First-principles data

Within HSE, F in an interstitial position next to Ga-site Ge (Fᵢ–Ge_Ga) in wurtzite GaN in P6₃mc (charge +1, spin 1/2, about C1 symmetry, nucleus: N with 3 Ga at 1.89 to 1.95 Å and 1 F at 2.15 Å, with the most spin) (remark: this charge is never the stable one) is found to have an isotropic ¹⁴N hyperfine coupling a of 32.0 MHz, an axial ¹⁴N hyperfine coupling b (A∥ = a + 2b) of 39.1 MHz, a quadrupole coupling eQVzz/h of ¹⁴N of 4.05 MHz, a field-gradient asymmetry η of 0.04, a net spin on the atom (in its Voronoi cell) of 0.808 electrons and a net s spin on the atom (in its PAW sphere) of 0.022 electrons. Within HSE06+rVV10 on r2SCAN+rVV10 geometries, one Mn atom on free-standing monolayer h-BN with a single B vacancy, at 4% biaxial tension (where it lands, in a periodic sheet of 71 atoms) is found to have a highest filled level relative to the vacuum (on the atom's side) of -5.68 eV and a lowest empty level relative to the vacuum (on the atom's side) of -3.59 eV. Within r2SCAN on r2SCAN+rVV10 geometries, Fe in place of Ti paired with a vacancy of O at the 180° domain wall on (100) in tetragonal BaTiO3 (with a and b clamped to SrTiO3, charge +1, defect at (0.5, 0.5, 0.5) and (0.5, 0, 0.5) of the non-polar parent's cell, one defect per 65 Å² of wall, wall moving held flat) (remark: not checked against measurements; sensitive to the k-mesh; uncorrected for its images' field, which can attract the wall) is found to have a barrier for the wall to step through the defect (easier direction) of 0.188 eV, a barrier for the wall to step through the defect (harder direction) of 0.188 eV, a highest overall climb for the wall to pass the defect (easier direction) of 0.319 eV and a highest overall climb for the wall to pass the defect (harder direction) of 0.319 eV. Within HSE06 on r2SCAN geometries, Al-doped ZnTe (F-43m, 5.6×10²⁰ cm⁻³, 3.12% of Zn sites substituted) (periodic array of neutral dopants, at the undoped r2SCAN+rVV10 lattice, no spin-orbit coupling) (remark: not checked against measurements; the sampled k-points may miss some valleys) is found to have a Fermi level above the conduction band edge (undoped host with as many electrons in jellium) of 0.612 eV. Within DFT-LDA, polar orthorhombic (Pca21) HfO2 with Sc on 6.25% of the cation sites and P on 6.25% of the cation sites (stress-free, one quasi-random Hf28Sc2P2O64 cell, uniform polarization reversal through the tetragonal structure) (remark: not checked against measurements; the tetragonal structure is distorted) is found to have a switching barrier of 26.6 meV per formula unit, an energy of the reversed state relative to the start, with the dopants left in place of 17.5 meV per formula unit and a spontaneous polarization (half the charge switched along c) of 44.0 μC/cm². An O vacancy next to O-site N (V_O–N_O) in zircon-type ZrSiO₄ (charge +2, spin 1/2, about Cs symmetry, nucleus: O with 1 Si at 1.63 Å and 2 Zr at 2.15 to 2.29 Å, 2.89 Å from the atom with the most spin, mean of 2 alike) was studied in DD-PBE0 on HSE06 geometries, where its isotropic ¹⁷O hyperfine coupling a equals -1.72 MHz, its axial ¹⁷O hyperfine coupling b (A∥ = a + 2b) equals -2.09 MHz, its quadrupole coupling eQVzz/h of ¹⁷O equals -3.06 MHz and its net spin on the atom (in its Voronoi cell) equals 0.010 electrons. B on Ta's site in amorphous Ta50C25N25 (mean over sites) was studied in r²SCAN (remark: not checked against measurements; a learned potential made the glass), where its substitution energy (against bulk B and bulk Ta) equals 2.06 eV. Within HSE06 (relaxed in HSE06) + transition-state theory with r2SCAN prefactors, interstitial hydrogen in amorphous tin zinc oxide (Sn:Zn = 1:1) (mean over sites) (remark: a learned potential made the glass; not checked against measurements; in r2SCAN it would probably ionise first at some sites) is found to have a log10 of the lowest-barrier hop's rate per second (charge -1, H moves among the metals, at 100 °C) of 0.5, a log10 of the lowest-barrier hop's rate per second (charge -1, H moves among the metals, at 250 °C) of 4.1 and a log10 of the lowest-barrier hop's rate per second (charge -1, H moves among the metals, at 400 °C) of 6.1.